Computed values

HSE06@PBE predicts that a NaLiAl2Se4(110) slab in C2221 (13.2 Å thick film) has an ionization energy of 6.12 eV.
r²SCAN predicts that a Hg2Zn3S4Se(11-20) slab in R3m (5.9 Å thick film) has an electron affinity of 4.09 eV.
PBE0 predicts that a neutral Ge vacancy (V(Ge)) in SiGe in R-3m (64-atom host supercell) (remark: doubtful) has a calculated widest gap near the Fermi level of 0.492 eV, a calculated gap between filled and empty levels of 0.492 eV and a net spin moment of the cell of 2 μB. In the lab, Si0.5Ge0.5 (alloy, amorphous) shows an optical gap of 1.43 eV (film, hydrogenated a-Si,Ge:H, about 50 at.% Ge, magnetron sputtered, Tauc plot).
PBE+D3 predicts that InGaSeTe in R3m has a bulk modulus of 25 GPa.
LDA+SOC gives MoReS4 in Pm a density of states within about 0.2 eV of the Fermi level of 0.466 states/eV per atom.
PBEsol predicts that Co2PtNi2 in R3m has a magnetic moment of 0.97 μB per atom.
PBE+D3 gives Al substituting for Si (next to 1 C) in GeSi3C3Sn in P3m1 (1 in 12) a density of states within about 0.4 eV of the Fermi level of 0.129 states/eV per atom.
PET-OMat-S (machine-learned potential) gives an As substitutional on Se (As(Se)) (next to 3 Mo) in WMoSe2Te2 in P3m1 (1 of 8 replaced) (remark: doubtful: it includes the strain energy of another functional's geometry) a substitution energy of 1.17 eV.
PBE predicts that CdAlCrS4 in Imma has a volume of 19.7 Å³ per atom.
PBE gives a titanium monosilicide(010) slab in Cmmm (10.5 Å thick film) a work function of 3.65 eV.
HSE06@PBE predicts that W2MoS4Se2 in Cm has a calculated widest gap near the Fermi level of 1.277 eV and a calculated gap between filled and empty levels of 1.277 eV.
PBE+D3(BJ) gives an As substitutional on Te (As(Te)) (site 3 of 3) in a sheet of Al2TeSe (As doping level: 16.7%) a net spin moment of the cell of 1 μB and a largest spin moment on one atom of 0.406 μB.
r²SCAN gives Zn4SeS3 in Cm a volume of 20.2 Å³ per atom.
LDA predicts that the (11-20) surface of Al2NP in P3m1 (5.2 Å film) has a surface energy of 0.91 J/m².
rev-vdW-DF2 gives WTaSe2Te2 in P3m1 a density of states within about 0.4 eV of the Fermi level of 0.435 states/eV per atom.
LDA predicts that a Ga substitutional on Si (Ga(Si)) (site 1 of 2) in tr6-calcium disilicide (1 of 16 replaced) (remark: doubtful: it includes the strain energy of another functional's geometry) has a substitution energy of -0.10 eV.